Computed values

Compound, Symmetry, Functional, Remark, Result
intermetallic Mn5Fe, Cmmm, PBEsol, doubtful, DOS within ~0.2 eV of EF 1.167 states/eV per atom; spin polarization around the Fermi energy -5.65 %; maximum local spin moment 1.513 μB
cesium aluminum bromide Cs2AlBr5, P4/mmm, r2SCAN, -, wavenumber of the lowest-lying optical phonon at the Brillouin zone centre (negative if imaginary) -118.6 cm^-1